CaPt3Al2 [P6/mmm]
functional: r²SCAN
formation energy: -1.12 eV/atom

Y8HfN11 [P4mm]
functional: r²SCAN
formation energy: -1.72 eV/atom

half-Heusler HfPtPb [F-43m]
functional: r²SCAN
formation energy: -0.80 eV/atom

alpha-zinc diphosphide
functional: r2SCAN+rVV10
formation energy: -0.31 eV/atom
measured: formation enthalpy = -101.7 kJ/mol (tetragonal, 298 K)

BiCuCl4 [P4122]
functional: r²SCAN
formation energy: -0.95 eV/atom

Gd15MgTi15SiO48 [P1]
functional: r2SCAN+U
formation energy: -3.50 eV/atom

rock salt neodymium antimonide
functional: r2SCAN+rVV10
formation energy: -1.45 eV/atom
measured: formation enthalpy = -58.8 kcal/mol, or -1.27 eV/atom (NaCl type)

K2PbCdSe4 [I-42m]
functional: r2SCAN+rVV10
formation energy: -0.89 eV/atom

MgPtSc8Te8 [R-3]
functional: r²SCAN
formation energy: -1.28 eV/atom

AcPtSn [P-62m]
functional: r²SCAN
formation energy: -1.08 eV/atom

Hf11RuN16 [P2]
functional: r2SCANh
formation energy: -1.57 eV/atom

Mg25Al2O28 [R-3m]
functional: r²SCAN
formation energy: -2.96 eV/atom

GeSb8Te [Cm]
functional: r2SCAN+D4
formation energy: 0.01 eV/atom

Ba3Ge4 [P-4m2]
functional: r2SCAN+rVV10
formation energy: -0.63 eV/atom

Eu2BiO [I4/mcm]
functional: r2SCAN+rVV10
formation energy: -2.09 eV/atom

BiScO4 [Pca21]
functional: r2SCAN+rVV10
formation energy: -2.16 eV/atom

Cs2AgScI6 [I4/m]
functional: r²SCAN
formation energy: -1.37 eV/atom

Ce2Si2S7 [P-1]
functional: r²SCAN
formation energy: -1.52 eV/atom

Ti2CuAu [P4/nmm]
functional: r²SCAN
formation energy: -0.29 eV/atom

Ge3SiO [P3]
functional: r²SCAN
formation energy: -0.80 eV/atom

Mn5Ga3 [Cmmm]
functional: r²SCAN
formation energy: -0.18 eV/atom

Sr4Ga2HfWO12 [P4/m]
functional: r²SCAN
formation energy: -2.95 eV/atom

KIr3O6 [P-31m]
functional: r²SCAN
formation energy: -0.93 eV/atom

W2As4S7 [R3]
functional: r2SCAN+rVV10
formation energy: -0.47 eV/atom